First-principles data

bare Ru(0001) slab, surface Ru atom (bonded to 9 Ru, and to In of the adsorbate; level with the adsorbate-free surface's top heavy atom; one of 3 alike) beside reacted InMe3 (split into CH3In (on Ru) and 2 × CH3 (on Ru)), coverage 0.99 per nm² / r²SCAN+rVV10 (remark: other products may be lower) / smallest bond length d(Ru–Ru): 2.56 Å / Ru-Ru bond length (max): 2.76 Å / Ru–In bond length to the adsorbate: 2.69 Å